With r²SCAN+rVV10, we obtain for a niobium dopant on a molybdenum site (site 1 of 3) in Mo<sub>2</sub>STe<sub>3</sub> (P-6m2, no. 187) (1 in every 12 substituted) (remark: doubtful) a net spin moment of the cell of 0.146 μB and a largest spin moment on one atom of 0.051 μB. With HSE06, we obtain for the (110) surface of Mn2FeAl3 (P4/mmm) (4.0 Å film) a density of states within about 0.2 eV of the Fermi level of 0.334 states/eV per atom, a spin polarisation near the Fermi level of -44.81 % and a largest spin moment on one atom of 3.924 μB. With r²SCAN+rVV10+SOC, we obtain for Ta3Ti3In2 (I4mm) a density of states within about 0.4 eV of the Fermi level of 0.957 states/eV per atom and an energy of mixing from Ti3In and Ta3In in the P4/mmm structure of 92.11 meV/atom. Calculations on the (11-20) facet of Ru-Ni-Cu compound RuNi<sub>2</sub>Cu (R3m, no. 160) (5.1 Å thin film) with GAM (remark: doubtful: it includes the strain energy of another functional's geometry) yield a surface energy of 2.25 J/m2.